With BLYP, we obtain for Mg₂Ge₃S₃Se₂ (R-3m, rhombohedral) a theoretical smallest direct gap of 1.009 eV. With DFT (PBEsol), we obtain for ZnCdAl₂Ga₂O₈ (C2/m, monoclinic) a volume per atom of 10.5 Å3/atom. Calculations on GaSeF (P2₁/m, monoclinic) with rVV10 yield an effective mass of electrons of 0.37 m0. With TPSS, we obtain for Sr2LuPO6 (Fm-3m) (started as Fm-3m) a theoretical smallest direct gap of 5.084 eV. Calculations on AsTe (I4/mmm) with DFT (r2SCAN) yield a volume per atom of 27.5 Å3/atom. With DFT (r2SCAN), we obtain for SnSi₃C₂Ge₂ (Pmm2, orthorhombic) a ΔEf of 0.40 eV/atom. Calculations on NaPd₂H (Fd-3m, cubic) with MACE-MPA-0 (machine-learned potential) yield a minimum optical phonon frequency ω_min at the Γ point (imaginary modes negative) of 34.38 cm⁻¹. Calculations on Zr₂SiGeO₈ (I-4m2, tetragonal) with hybrid DFT (HSE06) yield a theoretical band gap of 6.50 eV.